DFT results

CsScCl₃ (P6₃/mmc) by r2SCAN+rVV10 → Cs 5p orbital occupancy per atom 6.0, centroid of the occupied Cs 5p PDOS (EF = 0) -11.11 eV, Sc 3d orbital occupancy per atom 1.7, centroid of the occupied Sc 3d PDOS (EF = 0) -3.71 eV, Cl 3p orbital occupancy per atom 5.6, centroid of the occupied Cl 3p PDOS (EF = 0) -6.61 eV
Zn₇Al₂ (P3̄1m) by r²SCAN → Zn 3d orbital occupancy per atom 10, centroid of the occupied Zn 3d PDOS (EF = 0) -7.90 eV, Al 3p orbital occupancy per atom 3.0, centroid of the occupied Al 3p PDOS (EF = 0) -4.49 eV
HfZr₂TiO (P4/mmm) by r²SCAN → Hf 5d orbital occupancy per atom 3.0, centroid of the occupied Hf 5d PDOS (EF = 0) -1.29 eV, Zr 4d orbital occupancy per atom 3.1, centroid of the occupied Zr 4d PDOS (EF = 0) -1.67 eV, Ti 3d orbital occupancy per atom 2.7, centroid of the occupied Ti 3d PDOS (EF = 0) -1.57 eV
Hf₄AuSiC₂ (P6̄m2) by r²SCAN → Hf 5d orbital occupancy per atom 2.9, centroid of the occupied Hf 5d PDOS (EF = 0) -3.10 eV, Au 5d orbital occupancy per atom 9.5, centroid of the occupied Au 5d PDOS (EF = 0) -4.86 eV, Si 3p orbital occupancy per atom 2.8, centroid of the occupied Si 3p PDOS (EF = 0) -2.93 eV